DFT results

Sb atom replacing Si at the coincident-lattice interface between tetragonal MoSi2(110) and the (0001) face of Ti, 1 solute per 0.71 nm², 4:9 surface unit cell match, twist angle 0.1°, Ti strain 2.8% and 2.5% by PBEsol (remark: not checked against measurements; an idealized interface, with no sites tried inside the Ti; a lower structure may exist; a lower, rearranged form isn't counted) → minimum segregation energy over all sites, relative to a substitutional site in bulk MoSi2 (negative if bound) -0.95 eV